We ran PET-OMAD-S (machine-learned potential) on rock-salt CaO (Fm-3m) (+4.5% shear strain between [110] and [001]) and found that its strain energy per atom is 6.371 meV/atom and its shear stress τ is 3.397 GPa.